DFT results

PBEsol predicts that the (0 1 0) surface of Fe<sub>2</sub>AgS<sub>3</sub> (P2<sub>1</sub>/c) (9.2 Å thin film) (remark: doubtful) has a surface energy per unit area of 0.44 J/m².

r²SCAN+SOC gives the (010) surface of InBiS2 (C2/m) (9.3 Å film) (remark: doubtful: it includes the strain energy of another functional's geometry) a surface energy per unit area of 0.40 J/m².